DFT results

bare NiSi(010), in the setting Pnma, whose b is the shortest axis, surface Si atom (bonded to 4 Ni and Si, and to Si of the adsorbate; 0.2 Å above the adsorbate-free surface's top heavy atom; one of 2 alike) beside intact adsorbed SiF2, coverage 0.89 per nm²
functional: r2SCAN+rVV10
remark: the thin slab distorts; the surface is metastable, as it has a lower form; at best metastable, as a reacted form is lower
shortest Si–Ni bond length: 2.28 Å
maximum Si–Ni bond length: 2.48 Å
Si–Si bond length: 2.46 Å
Si–Si bond length to the adsorbate: 2.38 Å